Calculated properties

DFT-HSE06 run on LaCoIrGe2 (I-4m2) finished: formation energy = -0.70 eV per atom
DFT-r2SCAN run on Li5HBr3F (Cm) finished: formation energy = -1.71 eV per atom
DFT-HSE06 run on K2LiSb (F-43m) finished: formation energy = -0.45 eV per atom
DFT-PBEsol run on HfTi2Os3Al6 (Imm2) finished: formation energy = -0.48 eV per atom
MACE-MPA-0+D3(BJ) (machine-learned potential) run on Ba3Al4O9 (R-3m) finished: formation energy = -3.00 eV per atom
DFT-r2SCAN run on BaPt2Ga2 (I4/mmm) finished: formation energy = -0.85 eV per atom
DFT-r2SCAN run on YHfIrZn (F-43m) finished: formation energy = -0.57 eV per atom
rev-vdW-DF2 run on ScNb2Ru3 (P4/mmm) finished: formation energy = -0.42 eV per atom
PET-OMat-S (machine-learned potential) run on CaFeRuGe2 (I-4m2) finished: formation energy = -0.39 eV per atom
DFT-r2SCAN run on Zr2AgSi (P4/mmm) finished: formation energy = -0.32 eV per atom
DFT-r2SCAN run on Al5NAs4 (Imm2) finished: formation energy = -0.65 eV per atom
r2SCAN+D3(BJ) run on Cs3Li2I5 (Imm2) (remark: doubtful: it includes the strain energy of another functional's geometry) finished: formation energy = -1.82 eV per atom